Computed values

PBE gives the (11-20) surface of O3-NaTiO2 (space group R-3m) (6.0 Å film) a surface formation energy of 1.08 J m-2.